* Al3PAsSb [Cm]: HSE06@PBE computed energy gap 1.5 eV
* GaAlPAs [R3m], Cd atom occupying a Ga lattice site (Cd_Ga), 1 in 7: r2SCAN lattice parameter a 3.938 Å, unit-cell parameter c 19.52 Å, average distance from the dopant site to its 4 nearest neighbors 2.568 Å, ΔV_atom/V_atom 1.397 %
* ZrTi2Se6, freestanding sheet: PBE max. Γ phonon freq. (computed cell) 279.6 cm-1
* L12 TiPd3, (111) face, 8.9 Å film: WC density of states N(E) averaged over approximately EF ± 0.2 eV 0.458 states/eV per atom
* LiGaO2 (lithium metagallate) [P4/mmm], (110) face, 4.2 Å film: HSE06@PBE CBM depth below vacuum 4.4 eV
* Zr2SnGeO8 [I-42m]: PBEsol orientationally averaged effective hole mass (harmonic average) 2.028 m₀, max. Γ phonon freq. (computed cell) 706.6 cm-1
* hexagonal molybdenum monophosphide, (11-20) face, 8.0 Å film: PBEsol γ_surf 2.7 J/m^2
* Ta2O5 (ditantalum pentoxide) [Cmmm], (010) face, 19.7 Å film: r2SCAN ionization potential (IP) 5.9 eV
* TiMo3N4 [P-6m2], Mn atom occupying a Mo lattice site (Mn_Mo) (site 2 of 2), 1 in 12: PBEsol substitution energy E_sub 0.8 eV
* CuSnO2 [P4mm], freestanding sheet, 2 layers: r2SCAN density of states N(E) averaged over approximately EF ± 0.2 eV 0.229 states/eV per atom
* GaAl2P3 [P1]: HSE06@PBE computed largest eigenvalue gap in the neighborhood of the Fermi level 2.503 eV, computed E_LUMO − E_HOMO 2.503 eV
* Cd2AsPSe6, neutral antisite Se on the Cd sublattice (Se_Cd) (site 2 of 2) in a sheet, 30-atom cell: HSE06@PBE computed largest eigenvalue gap in the neighborhood of the Fermi level 1.565 eV, computed E_LUMO − E_HOMO 1.565 eV